First-principles data

Formula	Symmetry	Method	Result
Pt8Pd	I4/mmm	EAM (force field)	arithmetic mean of the Voigt and Reuss shear moduli 63.48 GPa; E_Hill 177.2 GPa; C11 376.0 GPa; C12 221.3 GPa; C13 253.3 GPa; C33 345.1 GPa
LaCo2Ga2B	No. 123	PET-OMat-S (machine-learned potential)	arithmetic mean of the Voigt and Reuss shear moduli 60.87 GPa; E_Hill 154.1 GPa; C11 238.1 GPa; C12 47.47 GPa; C13 67.81 GPa; C33 155.7 GPa
HfTi2Ga	No. 47	PET-MAD-S 1.6 (machine-learned potential)	arithmetic mean of the Voigt and Reuss shear moduli 46.07 GPa; E_Hill 120.3 GPa; Hill-averaged Poisson ratio 0.305; isotropic aggregate VP 4.520 km s⁻¹; polycrystalline transverse sound velocity 2.392 km s⁻¹; Debye temperature from elastic constants 305.3 K
ordered Hf0.75Ti0.25S2	No. 166	PET-OMAD-S (machine-learned potential)	arithmetic mean of the Voigt and Reuss shear moduli 29.17 GPa; E_Hill 71.90 GPa; maximum phonon frequency at Γ (simulation cell) 329.2 1/cm; Hill-averaged Poisson ratio 0.232; isotropic aggregate VP 3.907 km s⁻¹; polycrystalline transverse sound velocity 2.307 km s⁻¹
MgCdZn4Se6	Pmm2	PET-OMat-S+D3(BJ) (machine-learned potential)	arithmetic mean of the Voigt and Reuss shear moduli 21.94 GPa; E_Hill 58.37 GPa; Hill-averaged Poisson ratio 0.331; isotropic aggregate VP 4.163 km s⁻¹; polycrystalline transverse sound velocity 2.095 km s⁻¹; Debye temperature from elastic constants 242.0 K
Nb2TiCN2	I4/mmm	PET-OMat-S (machine-learned potential)	arithmetic mean of the Voigt and Reuss shear moduli 145.4 GPa; E_Hill 367.1 GPa; C11 500.0 GPa; C12 240.1 GPa; C13 107.2 GPa; C33 440.2 GPa
Zr2Rh2AsP	No. 115	SevenNet-0 (machine-learned potential)	arithmetic mean of the Voigt and Reuss shear moduli 11.40 GPa; E_Hill 33.33 GPa; C11 164.0 GPa; C12 134.2 GPa; C13 135.1 GPa; C33 168.9 GPa
YLaSi2	No. 38	PET-OMat-S (machine-learned potential)	arithmetic mean of the Voigt and Reuss shear moduli 47.03 GPa; E_Hill 117.1 GPa; Hill-averaged Poisson ratio 0.245; isotropic aggregate VP 5.306 km s⁻¹; polycrystalline transverse sound velocity 3.083 km s⁻¹; Debye temperature from elastic constants 353.9 K